According to r2SCAN+U, WVO4 [P-1] has a rms displacement at 298 K (V, a) of 0.060 Å, a rms displacement at 298 K (V, b) of 0.057 Å, a rms displacement at 298 K (V, c) of 0.060 Å, a rms displacement at 298 K (W, a) of 0.055 Å, a rms displacement at 298 K (W, b) of 0.052 Å and a rms displacement at 298 K (W, c) of 0.053 Å.